Within DFT-r2SCAN, B interstitial at the Σ5 (310)[001] symmetric tilt GB in fcc Cu (uniaxial tensile strain along the GB normal at 0 K with fixed transverse dimensions, one boron atom per 0.20 nm² of GB, bicrystal of 40 sites, 3.6 Å wide at its narrowest, 12 Å between GBs, strain measured from the undoped bicrystal's length) is found to have a most-elongated Cu-Cu bond distance at the stress peak of 4.12 Å, a largest inscribed-sphere radius at maximum stress, to the nearest nucleus of 2.2 Å and a greatest lateral slip between neighboring atoms at the critical strain (peak stress) of 0.5 Å.